First-principles data

F on O's site in amorphous InGaZnO4 of low density (4.75 g/cm³), at an O site originally bonded to Ga at 1.83 Å, In at 2.10 Å, In at 2.21 Å by HSE06 (relaxed in HSE06) (remark: a learned potential made the glass; not checked against measurements; one site in one model; includes a lasting rearrangement of the glass) -> trap depth Ec − Et (-/+) -0.20 eV